Computed values

1. (40-1) HfZr4O surface (space group C2/c): r²SCAN+rVV10 surface energy σ 2.24 J m⁻²
2. (010) Ba2TiS4 surface (space group Pnma): r²SCAN+rVV10 surface energy σ 0.48 J m⁻²
3. Ir2Si (space group Pnma), (112) surface: DFT (LDA) surface energy σ 2.54 J m⁻²
4. (001) Ir3Si surface (space group I4/mcm): DFT-r2SCAN surface energy σ 2.79 J m⁻²
5. (02-3) ordered SrHf0.125Zr0.875O3 surface (space group P-1): DFT-r2SCAN surface energy σ 1.34 J m⁻²
6. Nb2RuB2 (space group P4/mnc), (212) surface: DFT-r2SCAN surface energy σ 2.85 J m⁻²
7. (0001) Sc6O surface (space group R-3): r²SCAN+rVV10 surface energy σ 1.52 J m⁻²
8. (023) Sc4GaS2 surface (space group Cmcm): DFT-r2SCAN surface energy σ 1.14 J m⁻²